DFT results

PdTe4 (P21/c) was studied in r2SCAN+rVV10, where its net spin moment equals 0.0 μB per atom.